* Ag2CuRbTe2 (space group C2/m): r²SCAN+rVV10 magnitude of the Cu quadrupole coupling constant 35.1 MHz, highest NQR transition frequency for Cu 17.8 MHz
* RbKCeCl6 (space group P-31c): r²SCAN+rVV10 magnitude of the K quadrupole coupling constant 1.25 MHz, highest NQR transition frequency for K 0.626 MHz, cerium electric field gradient (Vzz) 2.19 ×10²¹ V/m², Ce quadrupolar asymmetry parameter ηQ 0.00, chlorine electric field gradient (Vzz) 3.92 ×10²¹ V/m², Cl quadrupolar asymmetry parameter ηQ 0.26